compound  space group  system  theory  result
chalcostibite CuSbS2  -  (100) slab, 6.0 Å thick  DFT-r2SCAN  average nearest-neighbor distance 2.361 Å; vertical distance between the film's topmost and bottommost nuclei 4.477 Å; closest atom–atom distance 2.191 Å
AgPAsI  Pmm2, #25  (110) slab, 8.2 Å thick  DFT-PBEsol  average nearest-neighbor distance 2.440 Å; vertical distance between the film's topmost and bottommost nuclei 6.479 Å; closest atom–atom distance 2.186 Å
Bi3Sb3Se4Te5  Cm, #8  free-standing 2D crystal, thickness 1 layer  PBE+D3(BJ)  average nearest-neighbor distance 2.955 Å; thickness excluding van der Waals radii 7.312 Å; unit cell dimension a 4.192 Å; b 21.78 Å
TaTiRu2  Pmma, #51  (100) slab, 4.4 Å thick  DFT-PBEsol  average nearest-neighbor distance 2.522 Å; vertical distance between the film's topmost and bottommost nuclei 2.131 Å; closest atom–atom distance 2.511 Å
Ta5NbN6  P-62m, #189  (10-10) slab, 4.5 Å thick  DFT-PBEsol  average nearest-neighbor distance 1.998 Å; vertical distance between the film's topmost and bottommost nuclei 3.437 Å; closest atom–atom distance 1.982 Å
KSbS2  C2/c, #15  (001) slab, 14.8 Å thick  DFT-PBE  average nearest-neighbor distance 2.638 Å; vertical distance between the film's topmost and bottommost nuclei 12.19 Å; closest atom–atom distance 2.368 Å
Zn2SSe  Pmc21  (010) surface, 6.8 Å film  DFT-PBE  average nearest-neighbor distance 2.368 Å; vertical distance between the film's topmost and bottommost nuclei 4.985 Å; closest atom–atom distance 2.334 Å
PtCuSn2  -  (10-10) thin film, ~11 Å thick, outermost Sn replaced by Si  DFT (LDA)  average nearest-neighbor distance 2.525 Å; thickness excluding van der Waals radii 7.951 Å; minimum distance d_min from a substitution site to any atom in the rest of the slab 2.384 Å
ordered In0.5Ga0.5Sb  -  (11-20) thin film, ~9 Å thick, outermost Sb replaced by As  DFT-PBEsol  average nearest-neighbor distance 2.590 Å; thickness excluding van der Waals radii 7.018 Å; minimum distance d_min from a substitution site to any atom in the rest of the slab 2.419 Å
ordered Sn0.5Ge0.5O2  P21/c, #14  (010) slab, 4.9 Å thick  DFT-PBEsol  average nearest-neighbor distance 1.857 Å; vertical distance between the film's topmost and bottommost nuclei 4.293 Å; closest atom–atom distance 1.792 Å
ordered AlP0.5As0.5  P3m1, #156  (11-20) slab, 5.9 Å thick  DFT-PBE  average nearest-neighbor distance 2.378 Å; vertical distance between the film's topmost and bottommost nuclei 4.497 Å; closest atom–atom distance 2.324 Å
MoNiSi  F-43m, #216  (110) slab, 5.9 Å thick  DFT-PBE  average nearest-neighbor distance 2.329 Å; vertical distance between the film's topmost and bottommost nuclei 5.207 Å; closest atom–atom distance 2.227 Å
Li4BaN2  I41/amd, #141  (110) slab, 4.1 Å thick  DFT-PBE  average nearest-neighbor distance 1.977 Å; vertical distance between the film's topmost and bottommost nuclei 5.143 Å; closest atom–atom distance 1.782 Å
ordered Sc0.75Al0.25N  R-3m, #166  (11-20) slab, 4.6 Å thick  DFT-r2SCAN  average nearest-neighbor distance 2.054 Å; vertical distance between the film's topmost and bottommost nuclei 3.094 Å; closest atom–atom distance 1.886 Å
LuScO2Br2  P4mm, #99  free-standing 2D crystal, thickness 1 layer  PBE+D3(BJ)  average nearest-neighbor distance 2.436 Å; thickness excluding van der Waals radii 5.491 Å; unit cell dimension a 3.664 Å
SnSi2CGe2  Imm2, #44  (010) slab, 7.7 Å thick  DFT-PBEsol  average nearest-neighbor distance 2.235 Å; vertical distance between the film's topmost and bottommost nuclei 6.518 Å; closest atom–atom distance 1.929 Å
Cu3Sn  P63/mmc  (0001) surface, 8.5 Å film  DFT-r2SCAN  average nearest-neighbor distance 2.605 Å; vertical distance between the film's topmost and bottommost nuclei 6.763 Å; closest atom–atom distance 2.551 Å
NbIrGe  Pnma  (001) surface, 11.2 Å film  DFT-PBE  average nearest-neighbor distance 2.554 Å; vertical distance between the film's topmost and bottommost nuclei 9.884 Å; closest atom–atom distance 2.441 Å
CuSnO2  P4mm  sheet, 1 layer  PBE+D3(BJ)  average nearest-neighbor distance 2.024 Å; thickness excluding van der Waals radii 1.559 Å; unit cell dimension a 3.825 Å
Ni3Sn4  C2/m, #12  (001) slab, 5.0 Å thick  DFT (LDA)  average nearest-neighbor distance 2.503 Å; vertical distance between the film's topmost and bottommost nuclei 2.946 Å; closest atom–atom distance 2.483 Å
RuSeTe  Pmn21, #31  (100) slab, 5.9 Å thick  DFT-PBE  average nearest-neighbor distance 2.461 Å; vertical distance between the film's topmost and bottommost nuclei 4.094 Å; closest atom–atom distance 2.353 Å
Sb8Se6Te5S  -  free-standing 2D crystal  DFT (LDA)  average nearest-neighbor distance 2.735 Å; thickness excluding van der Waals radii 11.33 Å; unit cell dimension a 4.046 Å; b 11.29 Å; average distance d_avg from Te to the 2 nearest atoms 2.921 Å; average distance d_avg from S to the 2 nearest atoms 2.623 Å
K4ZnP2  R-3m, #166  (11-20) slab, 5.7 Å thick  DFT-PBE  average nearest-neighbor distance 2.772 Å; vertical distance between the film's topmost and bottommost nuclei 3.413 Å; closest atom–atom distance 2.220 Å
orthorhombic CuSe2  -  (010) slab, 9.3 Å thick  DFT-PBE  average nearest-neighbor distance 2.441 Å; vertical distance between the film's topmost and bottommost nuclei 7.873 Å; closest atom–atom distance 2.406 Å